First-principles data

Within DFT (r2SCAN), Pt3Se (Cmcm, no. 63) (P = 8 GPa) is found to have a longest distance from Se to its first shell of neighbours of 3.023 Å and a change in volume of -5.692 %.

Within DFT (r2SCAN), GaIn3Te3Se (Cm, no. 8) (uniaxial [010] strain of -1.5%) is found to have a longest distance from Se to its first shell of neighbours of 2.987 Å and a mean transverse strain of 0.510 %.

Within DFT (r2SCAN), BiCaSe2Br (C2/m, no. 12) (-0.75% (001) biaxial strain) is found to have a longest distance from Se to its first shell of neighbours of 3.157 Å and a strain normal to the (001) plane of 0.438 %.

Zr3HfSe12 (Cm, no. 8) (uniaxial [010] strain of +3%) was studied in HSE06+D3, where its longest distance from Se to its first shell of neighbours equals 2.871 Å and its mean transverse strain equals -0.675 %.